DFT (PBEsol) run on B2 NiAl (space group Pm3̄m, cubic), +2% uniaxial strain parallel to [110] finished: density of states N(E) averaged over approximately E_F ± 0.2 eV = 0.415 states/eV per atom, mean carrier speed at the Fermi energy = 7.033 10⁵ m/s, elastic strain energy = 3.798 meV atom⁻¹, uniaxial normal stress (compression negative) = 5.056 GPa
DFT (PBEsol) run on Sc₂V₂GeSi (space group P4mm, tetragonal), -1% uniaxial strain parallel to [100] finished: density of states N(E) averaged over approximately E_F ± 0.2 eV = 0.979 states/eV per atom, spin polarization ratio near the Fermi energy = 2.60 %, max. atomic spin moment m_s = 0.164 Bohr magnetons